Calculated properties

Formula	System	Functional	Remark	Result
glassy Si4O5N2	reaction Si-O + HBr → Si-Br + H-O of one molecule with one Si-O bond, lowest among the bonds of this kind examined	r2SCAN+rVV10	barely checked against measurements; a learned potential made the glass; probably about 0.2 eV too low, to judge by coupled cluster on molecules	ETS (vs. free gas + empty glass) -0.08 eV
glassy SrTiO3	reaction Sr-O + H2 → Sr-H + H-O of one molecule with one Sr-O bond, for one 2.54 Å bond chosen for a low-energy transition state, attacked Sr bonded to 7 O, leaving O bonded to 1 Ti and 3 Sr at 100°, 104° and 146° to that bond	PBE0-D3(BJ) on r2SCAN+rVV10 geometries	barely checked against measurements; a learned potential made the glass; other bonds change too; probably about 0.2 eV too low, to judge by coupled cluster on molecules; the search is unsure in glasses with a metal; reducing the cations instead may be far more favourable; the attacked bond doesn't fully break	ETS (vs. free gas + empty glass) 0.14 eV
amorphous Si:H at 10 at.% H concentration (cell composition H12Si108)	reaction Si-Si + H2S → Si-SH + H-Si of one molecule with one Si-Si bond, one 2.29 Å bond taken as representative, with the attacked Si bonded to 1 H and 3 Si and the leaving Si bonded to 4 Si at angles of 103°, 113° and 123° to the bond	rev-vdW-DF2 on r2SCAN+rVV10 geometries	barely checked against measurements; a learned potential made the glass; some cells of the glass have a lower form; probably about 0.2 eV too low, to judge by coupled cluster on molecules; the attacked bond doesn't fully break	ETS (vs. free gas + empty glass) 1.54 eV
α-cristobalite SiO2(101) surface with 4.9 single silanol groups/nm²	reaction La-O-H* + ZnEt2 → La-O-ZnEt* + C2H6 (next cycle's ligand exchange; following O-H* + LaCp3 → O-La(C5H5)2* + CpH and then O-La(C5H5)2* + H2O → O-La(C5H5)(OH)* + CpH and then O-La(C5H5)(OH)* + H2O → O-La(OH)2* + CpH; the grafted La is bonded to two O and two OH of the surface), periodic cell with a 1.63 nm² cross section	HSE06-D3(BJ)//r2SCAN+rVV10	r2SCAN+rVV10 missed its lab check on barriers; a higher saddle may lie on the way; the starting surface has a lower form	ETS relative to the separated reactants -0.61 eV; reverse activation barrier Ea,r with respect to the adsorbed products 1.94 eV
Si0.5Ge0.5(100)-(2×1), with one Cl on each dimer atom	etch step Cl(g) → Cl (on its neighbour Si), with none of the surface's bonds parted (the first reaction of Cl• near the Ge-Si back bond of (*Si)2(*SiCl)GeCl), near the site: one Si atom starts bonded to Si at 2.35, Ge at 2.38, Ge at 2.40, Ge at 2.40 Å, 1.22 nm² cell	r2SCAN+rVV10	this method missed its lab check on barriers; another bond may react more easily; its electronic state is in doubt; one random arrangement of the alloy; semilocal DFT tends to lower or remove radicals' barriers; the etchant has already bound at the start; the saddle may be that of another motion; without the halogen atom's spin-orbit coupling	TS energy relative to separated reactants -1.55 eV
a-SiOₓ (x = 1.5, Si44O66 model)	reaction Si-O + NH3 → Si-NH2 + H-O of one molecule with one Si-O bond, at a typical bond of length 1.62 Å, where the Si under attack has 3 O and 1 Si neighbors and the departing O has 2 Si, at 150° to the bond	PBE0-D3(BJ) on r2SCAN+rVV10 geometries	barely checked against measurements; the glass is a bond-switching model; probably about 0.2 eV too low, to judge by coupled cluster on molecules	ETS (vs. free gas + empty glass) 1.95 eV; energy barrier relative to the most stable pre-reaction complex at the bond 2.44 eV
glassy Y2O3	reaction Y-O + NH3 → Y-NH2 + H-O of one molecule with one Y-O bond, lowest among the bonds of this kind examined	PBE0-D3(BJ) on r2SCAN+rVV10 geometries	barely checked against measurements; a learned potential made the glass; probably about 0.2 eV too low, to judge by coupled cluster on molecules; the search is unsure in glasses with a metal; the attacked bond doesn't fully break	ETS (vs. free gas + empty glass) -0.14 eV
porous organosilicate glass (SiCOH) with two methyl groups to three Si (modelled as Si27C18O45H54)	reaction Si-O + H2S → Si-SH + H-O of one molecule with one Si-O bond, at one 1.62 Å bond picked as typical, with the attacked Si bonded to 3 O and 1 C, and the leaving O to 2 Si at an angle of 141° to the bond	rev-vdW-DF2 on r2SCAN+rVV10 geometries	barely checked against measurements; the glass is a bond-switching model; probably about 0.2 eV too low, to judge by coupled cluster on molecules	ETS (vs. free gas + empty glass) 1.63 eV; energy barrier relative to the most stable pre-reaction complex at the bond 1.91 eV
glassy GeS2	reaction S-S + H2 → S-H + H-S of one molecule with one S-S bond, lowest among the bonds of this kind examined	r2SCAN on r2SCAN+rVV10 geometries	barely checked against measurements; a learned potential made the glass; probably about 0.2 eV too low, to judge by coupled cluster on molecules	ETS (vs. free gas + empty glass) 2.07 eV
glassy La2Hf2O7	reaction Hf-O + NH3 → Hf-NH2 + H-O of one molecule with one Hf-O bond, at one 2.03 Å bond between the attacked Hf (bonded to 6 O) and the leaving O (bonded to 1 Hf and 3 La, at 87°, 95° and 96° to the bond), selected for its low transition state	r2SCAN+rVV10	barely checked against measurements; a learned potential made the glass; other bonds change too; probably about 0.2 eV too low, to judge by coupled cluster on molecules; the search is unsure in glasses with a metal; the attacked bond doesn't fully break; a higher saddle may lie on the way	ETS (vs. free gas + empty glass) 0.68 eV
glassy Zr2Al2O7	reaction Zr-O + NH3 → Zr-NH2 + H-O of one molecule with one Zr-O bond, at one 2.17 Å bond chosen for a low-lying TS, where the attacked Zr has 7 O neighbors and the leaving O has 1 Al and 2 Zr, at 99° and 138° to the bond	rev-vdW-DF2 on r2SCAN+rVV10 geometries	barely checked against measurements; a learned potential made the glass; probably about 0.2 eV too low, to judge by coupled cluster on molecules; the search is unsure in glasses with a metal; the attacked bond doesn't fully break	ETS (vs. free gas + empty glass) 1.26 eV; energy barrier relative to the most stable pre-reaction complex at the bond 1.27 eV
glassy Hf2Si2O5N2	reaction Si-O + NH3 → Si-NH2 + H-O of one molecule with one Si-O bond, lowest among the bonds of this kind examined	rev-vdW-DF2 on r2SCAN+rVV10 geometries	barely checked against measurements; a learned potential made the glass; probably about 0.2 eV too low, to judge by coupled cluster on molecules; the search is unsure in glasses with a metal	ETS (vs. free gas + empty glass) 0.52 eV